Simulation summary

formula, symmetry, case, theory, remark, top zone-centre optical mode [cm^-1]
PbCl2-type barium iodide, -, -, DFT-r2SCAN, without LO-TO splitting, 104
Ta3Mo3N4, P4mm, +0.5% uniaxial strain along [110], DFT-PBE, without LO-TO splitting, 592